Computed values

Within DFT-PBEsol, Ag1 Al1 Mg2 Se4 (I4̄2m) is found to have a m_e* of 0.16 m_0. Ge2 La1 Nb1 O8 (I4̄m2) was studied in DFT-PBEsol (remark: doubtful), where its m_e* equals 2.45 m_0. Be1 Se1 Te4 Zn4 (Imm2) was studied in TASK, where its m_e* equals 0.20 m_0. Cl1 I2 Rb3 (P3̄m1) was studied in r2SCAN+D4, where its m_e* equals 0.37 m_0. Within DFT-r2SCAN, Br6 Pt1 Ra1 (R3̄m) (remark: doubtful) is found to have a m_e* of 0.42 m_0. strontium zincate (Cmcm) was studied in DFT-PBEsol, where its m_e* equals 0.31 m_0. SnPb3Cl4I4 (P1) was studied in rVV10 (remark: doubtful: it relaxed to a cell whose proportions differ from the given one's by over 8%), where its m_e* equals 0.40 m_0. Within DFT-PBEsol, Ge1 O8 Y4 (C2/m) is found to have a m_e* of 0.59 m_0.